DFT results

Formula; Space group; System; Functional; Remark; Highest Γ-point phonon frequency [1/cm]
Mg3CuAl3Si2; P-62m; -; PBEsol; without LO-TO splitting; 343
Ca2AgCuAs2; P-6m2; on the lattice of Sr2AgCuAs2; PBEsol; without LO-TO splitting; 203